Relaxed structures from a DFT study of interstitial C near the interface of nitrided SiO2 on the polar faces of 4H-SiC

They can include metastable forms and reference structures, such as a clean host or a free molecule. Learned potentials proposed many of the starting structures, and made any amorphous part.

A periodic cell (C167H6N26O124Si244, charge -1, net moment 1 μB), relaxed in HSE06:
567
Lattice="10.6704 11.089 0 -11.524 11.089 0 -0.4669 -0.38 26.8402" pbc="T T T"
C -3.531 11.79 0.563
C 7.565 11.788 0.565
C 3.292 7.292 0.706
C 0.206 7.944 0.697
C -9.489 13.15 0.734
C 1.61 13.15 0.73
C 2.863 18.373 0.688
C -0.22 19.027 0.675
C -0.963 2.937 0.822
C -4.761 6.516 0.761
C -1.39 14.027 0.824
C -5.185 17.605 0.76
C 1.218 5.059 0.888
N -2.72 8.787 0.913
N 8.374 8.785 0.911
N -5.688 9.566 0.893
N 5.407 9.566 0.897
N -0.549 10.97 0.925
N 10.547 10.968 0.92
C 0.791 16.144 0.887
N -1.846 5.822 1.03
N -8.644 10.249 0.963
N 2.453 10.249 0.969
N -6.513 12.467 0.951
N 4.583 12.465 0.954
N -4.425 14.697 0.997
N 6.672 14.696 0.997
N -7.327 15.374 0.998
N 3.771 15.371 1
N -2.276 16.91 1.031
Si -6.071 7.853 1.298
Si 5.029 7.854 1.306
Si -1.048 9.288 1.32
Si -3.991 10.008 1.278
Si 7.105 10.007 1.28
Si -1.791 12.223 1.333
Si 9.306 12.221 1.331
Si 1.567 19.635 1.334
Si -1.476 20.372 1.308
Si 0.769 3.332 1.446
Si 2.948 5.518 1.446
Si -3.05 7.075 1.419
Si 1.994 8.55 1.351
Si -6.955 10.758 1.385
Si 4.141 10.758 1.392
Si -9.944 11.412 1.379
Si 1.154 11.415 1.383
Si -4.838 12.992 1.373
Si 6.258 12.991 1.375
Si -7.76 13.679 1.386
Si 3.336 13.678 1.39
Si 0.343 14.42 1.448
Si 2.521 16.604 1.444
Si -3.477 18.163 1.423
Si -2.319 4.135 1.454
Si -0.159 6.249 1.488
Si -2.746 15.224 1.456
Si -5.678 15.868 1.456
Si 5.418 15.866 1.458
Si -0.587 17.336 1.479
C -6.105 7.774 3.211
C 4.994 7.775 3.217
C 1.992 8.499 3.247
C -0.97 9.241 3.229
C -3.966 10.032 3.202
C 7.129 10.03 3.204
C -1.838 12.224 3.234
C 9.258 12.222 3.231
C 1.565 19.584 3.233
C -1.397 20.325 3.22
C 0.748 3.335 3.309
C -2.264 4.088 3.318
C 2.883 5.568 3.312
C -0.119 6.29 3.336
C -3.119 7.058 3.292
C -6.954 10.735 3.266
C 4.142 10.735 3.274
C -9.945 11.469 3.264
C 1.153 11.471 3.27
C -4.81 12.947 3.26
C 6.285 12.946 3.263
C -7.81 13.683 3.276
C 3.287 13.681 3.281
C 0.322 14.423 3.313
C -2.691 15.177 3.32
C -5.666 15.92 3.319
C 5.43 15.918 3.32
C 2.456 16.653 3.31
C -0.546 17.377 3.33
C -3.546 18.146 3.296
Si 0.3 1.606 3.898
Si 2.454 3.832 3.927
Si -0.549 4.563 3.937
Si -3.54 5.331 3.936
Si 4.584 6.066 3.921
Si 1.591 6.79 3.924
Si -1.408 7.541 3.92
Si -4.399 8.3 3.871
Si 6.699 8.299 3.877
Si -7.389 9.006 3.872
Si 3.71 9.008 3.883
Si 0.723 9.743 3.893
Si -2.257 10.491 3.865
Si 8.839 10.486 3.859
Si -5.247 11.231 3.892
Si 5.85 11.231 3.898
Si -8.237 11.96 3.904
Si 2.86 11.961 3.914
Si -0.125 12.696 3.907
Si -3.114 13.443 3.909
Si 7.981 13.442 3.906
Si -6.096 14.181 3.912
Si 5 14.18 3.917
Si 2.028 14.92 3.932
Si -0.975 15.651 3.94
Si -3.965 16.418 3.94
Si 4.156 17.154 3.92
Si 1.164 17.876 3.919
Si -1.834 18.626 3.919
Si 0.296 20.827 3.88
C 0.298 1.611 5.785
C 2.446 3.839 5.806
C -0.549 4.574 5.812
C -3.54 5.329 5.811
C 4.58 6.068 5.804
C 1.587 6.797 5.81
C -1.41 7.544 5.803
C -4.402 8.287 5.774
C 6.694 8.285 5.782
C -7.389 9.006 5.775
C 3.71 9.008 5.787
C 0.728 9.744 5.79
C -2.259 10.488 5.769
C 8.835 10.481 5.762
C -5.248 11.23 5.788
C 5.848 11.229 5.796
C -8.236 11.966 5.793
C 2.862 11.966 5.805
C -0.126 12.701 5.797
C -3.111 13.443 5.799
C 7.983 13.442 5.795
C -6.092 14.186 5.796
C 5.003 14.184 5.804
C 2.02 14.925 5.813
C -0.974 15.659 5.817
C -3.965 16.414 5.818
C 4.151 17.155 5.803
C 1.16 17.882 5.806
C -1.836 18.626 5.803
C 0.298 20.827 5.774
Si 0.735 3.338 6.415
Si -2.265 4.088 6.413
Si 2.875 5.568 6.423
Si -0.129 6.31 6.418
Si -3.119 7.055 6.423
Si -6.102 7.788 6.418
Si 4.994 7.788 6.429
Si 2.007 8.52 6.436
Si -0.979 9.265 6.423
Si -3.968 10.003 6.411
Si 7.128 10.001 6.417
Si -6.957 10.732 6.413
Si 4.14 10.733 6.429
Si -9.945 11.461 6.4
Si 1.155 11.467 6.421
Si -1.832 12.207 6.415
Si 9.262 12.2 6.401
Si -4.818 12.952 6.422
Si 6.278 12.951 6.429
Si -7.798 13.693 6.415
Si 3.297 13.691 6.43
Si 0.31 14.427 6.429
Si -2.687 15.173 6.425
Si -5.672 15.916 6.43
Si 5.425 15.916 6.428
Si 2.446 16.654 6.428
Si -0.553 17.393 6.424
Si -3.545 18.141 6.429
Si 1.578 19.605 6.424
Si -1.407 20.348 6.417
C -1.41 1.106 8.276
C 0.734 3.342 8.292
C -2.27 4.094 8.282
C -5.247 4.827 8.31
C 2.875 5.57 8.297
C -0.134 6.317 8.291
C -3.115 7.052 8.312
C -6.102 7.785 8.302
C 4.99 7.784 8.317
C -9.095 8.518 8.314
C 2.004 8.521 8.332
C -0.977 9.27 8.314
C -3.969 10.003 8.3
C 7.124 9.999 8.307
C -6.959 10.733 8.303
C 4.137 10.734 8.325
C -9.945 11.458 8.275
C 1.158 11.468 8.304
C -1.831 12.208 8.296
C -4.82 12.957 8.306
C 6.276 12.956 8.315
C -7.795 13.698 8.288
C 3.299 13.695 8.308
C 0.311 14.431 8.308
C -2.692 15.178 8.298
C -5.679 15.915 8.313
C 2.447 16.654 8.305
C -0.557 17.397 8.299
C -3.545 18.138 8.317
C -1.407 20.352 8.307
Si -1.007 2.84 8.867
Si -3.966 3.598 8.939
Si 1.161 5.102 8.891
Si -1.83 5.811 8.934
Si -4.824 6.553 8.941
Si 6.269 6.552 8.949
Si -7.807 7.29 8.946
Si -2.685 8.78 8.941
Si 8.411 8.777 8.945
Si -5.677 9.503 8.939
Si -8.67 10.242 8.946
Si -11.643 10.985 8.938
Si -3.538 11.727 8.936
Si 7.557 11.722 8.94
Si -6.53 12.461 8.933
Si -9.492 13.17 8.886
Si 1.6 13.184 8.93
Si -1.415 13.94 8.909
Si -4.395 14.687 8.939
Si -7.384 15.421 8.948
Si 0.734 16.178 8.92
Si -2.257 16.899 8.943
Si 3.286 7.286 8.964
Si 0.291 8.029 8.959
Si 5.418 9.501 8.958
Si 2.426 10.246 8.974
Si -0.543 10.993 8.953
Si 4.566 12.463 8.956
Si 3.721 15.419 8.951
Si -0.137 19.112 8.955
C -1.015 2.837 10.713
C 1.16 5.114 10.749
C -9.485 13.158 10.743
C -3.955 3.603 10.828
C -1.826 5.807 10.832
C -4.818 6.554 10.831
C -7.81 7.289 10.833
C -2.683 8.79 10.831
C 8.411 8.786 10.834
C -5.683 9.496 10.832
C -8.678 10.241 10.845
C -11.637 10.992 10.839
C -3.54 11.735 10.825
C 7.559 11.727 10.833
C -6.538 12.464 10.821
C 4.56 12.468 10.85
C 1.61 13.178 10.803
C -1.413 13.946 10.772
C -4.394 14.693 10.824
C -7.388 15.423 10.849
C 3.733 15.424 10.845
C 0.74 16.189 10.786
C -2.257 16.898 10.834
C -5.257 17.64 10.839
C 3.274 7.278 10.867
C 0.276 8.026 10.865
C 5.408 9.493 10.856
C 2.416 10.243 10.884
C -0.538 11.004 10.854
C -0.151 19.107 10.856
Si 0.728 3.337 11.14
Si 0.323 14.44 11.302
Si -1.39 1.144 11.44
Si -2.231 4.068 11.437
Si -3.106 7.057 11.432
Si -3.981 10.012 11.445
Si -6.963 10.735 11.444
Si -1.824 12.243 11.447
Si -4.834 12.971 11.433
Si 6.273 12.97 11.445
Si -2.672 15.169 11.45
Si -3.539 18.144 11.436
Si -5.226 4.83 11.475
Si 2.837 5.547 11.489
Si -0.124 6.283 11.491
Si -6.109 7.764 11.479
Si 4.981 7.758 11.501
Si -9.111 8.508 11.464
Si 1.98 8.505 11.495
Si -0.982 9.291 11.482
Si 7.118 10.006 11.462
Si 4.135 10.739 11.477
Si -9.94 11.483 11.504
Si 1.154 11.5 11.541
Si -7.828 13.694 11.455
Si 3.279 13.714 11.498
Si -5.672 15.916 11.473
Si 2.442 16.65 11.462
Si -0.553 17.366 11.507
Si -1.408 20.369 11.484
C 0.728 3.329 12.862
C 0.354 14.442 13.062
C -1.37 1.171 13.337
C -3.095 7.071 13.294
C -9.125 8.501 13.325
C -3.994 10.021 13.325
C 7.107 10.018 13.345
C -6.969 10.723 13.324
C -1.829 12.267 13.328
C -4.861 12.98 13.297
C 6.265 12.982 13.31
C -2.669 15.158 13.348
C 2.46 16.65 13.336
C -3.538 18.155 13.291
C -2.191 4.054 13.352
C -5.174 4.844 13.383
C 2.809 5.507 13.422
C -0.133 6.258 13.441
C -6.115 7.744 13.393
C 4.958 7.729 13.42
C 1.961 8.492 13.378
C -0.99 9.324 13.389
C 4.126 10.734 13.364
C -7.851 13.703 13.359
C 3.27 13.748 13.407
C -5.652 15.924 13.378
C -0.561 17.341 13.444
C -1.418 20.398 13.389
C -9.943 11.498 13.492
C 1.145 11.524 13.532
Si 0.356 1.838 13.887
Si -2.686 2.361 13.924
Si 2.203 3.738 13.875
Si -0.375 4.385 13.89
Si -3.425 5.342 13.915
Si -7.418 8.994 13.902
Si 3.677 8.997 13.933
Si -2.309 10.565 13.936
Si -5.285 11.256 13.923
Si 5.827 11.262 13.948
Si -3.146 13.46 13.92
Si -3.906 16.434 13.911
Si -6.524 5.991 14.03
Si -1.422 7.593 13.955
Si -4.398 8.28 13.954
Si 6.696 8.271 13.97
Si 8.807 10.55 13.959
Si -8.204 11.975 13.988
Si 2.896 12.017 14.024
Si -0.147 12.922 13.984
Si -6.123 14.219 13.98
Si 5.01 14.231 13.993
Si 1.865 14.996 13.995
Si -0.876 15.481 13.983
Si 1.181 17.83 14.019
Si -1.852 18.664 13.961
Si 4.533 5.963 14.054
Si 1.559 6.739 14.082
Si -10.379 9.716 14.08
Si 0.714 9.755 14.078
C 0.732 3.303 15.173
H -4.382 8.275 15.434
H 6.704 8.272 15.449
O -3.128 5.465 15.527
O -7.604 8.976 15.513
C -0.295 14.189 15.457
O -3.698 16.575 15.525
O -2.702 2.199 15.562
O 3.48 8.946 15.556
O -2.567 10.74 15.571
O 8.553 10.746 15.59
O -7.906 12.059 15.609
O 3.217 12.075 15.643
O -3.192 13.273 15.556
C 0.817 15.185 15.625
O 4.515 5.654 15.691
N -1.588 7.784 15.669
N -5.251 11.487 15.665
N 5.879 11.512 15.688
N -6.173 14.183 15.741
O 4.153 16.76 15.667
N 1.358 17.857 15.732
N -2.05 18.83 15.66
N 0.734 9.43 15.82
N 4.972 14.199 15.753
N 0.327 20.43 15.804
N 1.626 6.801 15.862
Si -3.638 11.832 16.175
Si 7.502 11.852 16.188
H 0.717 3.275 16.261
Si -8.93 8.362 16.252
Si 2.126 8.442 16.288
Si -6.49 12.543 16.27
Si 4.64 12.568 16.291
H -0.919 14.026 16.327
Si -2.103 6.328 16.428
Si -2.576 17.369 16.403
O -1.283 16.412 16.543
O -0.734 5.45 16.698
Si -0.617 8.78 16.699
Si -6.546 15.563 16.731
Si 4.597 15.59 16.722
Si -0.921 19.613 16.71
Si 0.356 16.819 16.848
Si 0.61 6.264 17.178
O -0.229 18.405 17.517
O -4.951 5.175 17.691
O 0.024 7.685 17.726
O -5.459 16.245 17.727
O -3.326 17.817 17.739
O -2.864 6.774 17.752
O -8.403 8.404 17.758
O 2.575 8.432 17.818
O -1.309 9.706 17.829
O -3.648 11.926 17.755
O 7.503 11.958 17.768
O -7.643 14.974 17.823
O 3.534 15.026 17.849
O -6.636 12.577 17.887
O 4.489 12.608 17.905
O -1.563 20.483 17.92
Si -4.206 6.333 18.522
O 0.737 16.461 18.49
Si -4.668 17.412 18.514
O 1.157 5.662 18.607
O -5.131 7.644 18.716
O 5.945 7.655 18.695
Si -7.574 13.62 18.728
Si 3.584 13.676 18.749
O 0.233 0.536 18.839
O -0.153 11.761 18.846
O -9.048 12.984 18.903
O 2.106 13.071 18.967
Si -1.089 10.486 19.221
Si 7.226 11.396 19.245
Si -1.483 21.386 19.232
Si -8.637 8.761 19.287
O -5.094 10.296 19.315
O 5.995 10.332 19.28
Si -3.934 11.431 19.254
Si 2.457 8.856 19.354
O -9.068 10.323 19.352
O 2.055 10.419 19.383
Si -9.829 11.737 19.532
Si 1.296 11.839 19.572
Si -5.594 8.801 19.749
Si 5.523 8.832 19.721
O 8.548 10.614 19.68
O -2.542 10.827 19.763
Si 0.249 17.317 19.811
O -3.638 5.775 19.922
O -4.112 16.864 19.922
O 0.978 18.797 19.916
Si 0.684 6.374 20.027
O -7.181 8.715 19.992
O 3.935 8.767 19.984
O -1.395 17.181 19.997
O -0.949 6.196 20.13
O 1.42 7.838 20.089
O -4.166 12.766 20.127
O 7.097 12.72 20.159
O -6.979 13.813 20.212
O 4.218 13.854 20.219
O -0.391 9.839 20.574
O -0.809 20.832 20.634
Si -2.28 5.478 20.747
Si -2.719 16.545 20.687
O -2.139 3.852 20.841
O -2.64 14.915 20.817
O 6.22 8.484 21.127
O -10.096 11.905 21.137
O -4.911 8.443 21.162
O 0.999 11.969 21.173
Si -3.129 2.659 21.331
Si -3.656 13.755 21.311
O 0.73 16.727 21.293
O 1.196 5.665 21.399
Si -6.443 13.659 21.723
Si 4.736 13.666 21.73
Si -10.872 10.654 21.845
Si 0.206 10.704 21.834
O -5.029 14.439 21.856
O 6.161 14.425 21.86
O -2.527 6.065 22.224
O -3.459 10.37 22.161
O 7.656 10.416 22.162
O -6.117 12.133 22.178
O 5.048 12.129 22.16
O -2.927 17.156 22.169
O -2.411 1.831 22.528
Si -4.479 9.18 22.51
Si 6.651 9.202 22.485
O -2.938 12.897 22.488
O -7.565 14.182 22.745
O -0.535 0.059 22.802
O -9.815 9.912 22.822
O 1.253 9.934 22.807
O -0.998 11.179 22.777
O 3.62 14.17 22.764
Si 0.865 16.842 22.889
Si 1.295 5.779 23.002
Si -2.563 11.408 22.998
Si 8.578 11.411 23.024
O -5.735 9.808 23.298
O 5.384 9.801 23.283
O -3.75 8.113 23.431
O 7.392 8.123 23.381
O 1.443 15.434 23.418
Si -3.755 17.658 23.439
O 1.9 17.978 23.413
O 1.84 4.372 23.545
Si -3.363 6.563 23.49
O 2.342 6.916 23.459
Si 4.89 11.308 23.544
Si -6.23 11.312 23.567
O -4.696 5.669 23.688
O -5.1 16.782 23.67
O -0.494 17.152 23.716
O -0.089 6.113 23.756
O -7.779 11.269 23.938
O 3.327 11.283 23.868
Si 3.189 3.656 24.034
Si 2.765 14.742 23.996
Si -9.057 10.337 24.189
Si 2.049 10.36 24.158
O -2.91 11.097 24.567
O 8.206 11.094 24.585
O -6.532 7.297 24.65
O 4.594 7.305 24.67
O 4.219 4.671 24.758
Si -5.817 5.852 24.826
Si 5.313 5.857 24.82
O -2.455 6.509 24.807
Si -8.132 7.482 24.765
Si 3.002 7.519 24.794
O -5.375 11.968 24.797
O 5.729 11.952 24.793
O 3.755 15.764 24.764
O -2.851 17.597 24.758
O -8.567 9.01 24.941
O 2.57 9.05 24.924
O 2.204 13.644 25.048
Si -0.966 6.041 25.112
O 1.114 11.23 25.138
O -8.875 13.629 25.075
Si -1.366 17.12 25.073
O -0.043 2.157 25.236
O -10.003 11.218 25.152
O -0.476 13.239 25.236
O -2.812 2.356 25.372
O -3.237 13.448 25.369
O -1.105 4.463 25.491
Si 7.187 11.947 25.528
Si -3.913 11.953 25.524
O -1.526 15.552 25.491
Si 1.436 1.652 25.697
Si 1.01 12.749 25.689
Si -1.352 2.905 25.846
Si -1.778 13.996 25.846
O 2.557 6.717 26.141
O -0.3 7.137 26.145
O 2.123 17.768 26.126
O -0.718 18.218 26.12
O -5.01 5.875 26.219
O -5.414 16.963 26.219
H 0.79 4.684 26.639
H 0.365 15.768 26.639
